Fluorine at the oxygen position adjacent to fluorine at the oxygen position in ferroelectric orthorhombic hafnium dioxide (lowest-energy configuration for each charge state) was studied in r2SCAN (remark: the pair may not be bound; not checked against measurements), where its (2+/0) CTL above the VBM equals 4.40 eV, its pressure coefficient of ε(+2/0) − EV equals 2 meV/GPa and its pressure dependence of the (+2/0) level depth below EC, d(EC − ET)/dP equals 9 meV/GPa.